DFT results

formula	space group	functional	elastic shear modulus [GPa]	modulus of elasticity in tension [GPa]	Poisson ratio	ρ_calc [g/cm³]	bulk modulus B [GPa]	AU	experiment
Ca2InBiAs	P2_1/m	r2SCAN+rVV10	27.1	68.4	0.26	5.67	47.9	0.19	-
AgVP2Se6	P1	r2SCAN+rVV10	16.3	41.6	0.28	4.92	25.6	2.6	-
Ca2MgPt2Al3	Cm	r2SCAN meta-GGA	36.9	92.5	0.25	5.81	58.9	0.76	-
Sr2Au3In6	P-62m	r2SCAN meta-GGA	22.2	59.2	0.33	8.46	58.5	0.05	-
Zr2AsPS2	Imm2	r2SCAN meta-GGA	73.8	182	0.23	5.21	112	0.36	-
LiRhGeO4	Imma	r2SCAN meta-GGA	82.0	208	0.27	5.63	147	0.41	LiRhGeO4 (spinel): density 5.55 g/cm³ (X-ray density)
LaPd2Zn	R-3m	r2SCAN meta-GGA	29.0	78.3	0.35	8.45	87.4	0.17	-
La2GaSe	Cmcm	r2SCAN+rVV10	33.3	85.1	0.28	6.25	63.8	0.97	-
Zr2Ni4ZnAl	P-3m1	r2SCAN meta-GGA	59.6	159	0.33	7.36	159	0.08	-
SrGaBi2	P4/mmm	r2SCAN+rVV10	20.0	52.0	0.30	8.20	43.1	0.31	-
CaFe2(P2O7)2	P-1	r2SCAN+U	47.3	118	0.25	3.29	70.4	1.3	-
La21Fe8C12Sb7	Fm-3m	r2SCAN meta-GGA	32.1	81.9	0.28	6.41	60.8	0.00	-
SrLaAgAu	Amm2	r2SCAN meta-GGA	15.8	42.7	0.35	7.60	46.9	0.29	-
Hg3AsSe4I	P63mc	r2SCAN+rVV10	13.9	35.7	0.28	7.16	23.3	1.2	-
TaNb9	P4/mmm	r2SCAN meta-GGA	25.7	73.6	0.43	9.37	177	2.7	-
Ba5O4	I4/m	r2SCAN+rVV10	29.8	75.0	0.26	5.80	52.0	0.02	-
BaMg3Ga	P21/m	r2SCAN meta-GGA	18.7	46.0	0.23	3.35	27.2	1.9	-
SrCdGeS4	Ama2	r2SCAN+rVV10	22.4	57.0	0.27	3.92	40.4	0.35	density 3.908 g/cm³ (orthorhombic, X-ray density)
DyMoO4F	P2_1/c	r2SCAN meta-GGA	41.3	108	0.31	5.82	93.7	0.14	-
YAg3Co4O12	Im-3	r2SCAN+U	129	327	0.27	7.24	232	0.04	-
Y3AgIn5	P-62m	r2SCAN meta-GGA	31.7	82.4	0.30	7.09	68.3	1.0	-
KTiF4	Pnma	r2SCAN+U	20.5	51.6	0.26	2.91	35.3	1.9	-
La4Ni3Ge	Pmm2	r2SCAN meta-GGA	16.4	45.1	0.37	7.07	59.2	1.4	-
Na7Co2O6	Cc	r2SCAN+U	21.5	56.4	0.31	2.93	48.3	0.49	-